First-principles data

Mg/Au(100), single adatom at a close-packed step by r2SCAN+rVV10 → distance to the nearest Au atom at the step's foot 2.66 Å, Bader partial charge at the base of the step 1.51 e, magnitude of the Hirshfeld-partitioned spin moment at the step foot 0.00 Bohr magnetons